DFT results

At the DFT-r2SCAN level, Ca2Pd2Cu (C2/c) shows an absorption of a small sphere in water (400 to 700 nm) of 25 μm²/μm³ and an absorption of a small sphere in water (700 to 1350 nm) of 7.6 μm²/μm³.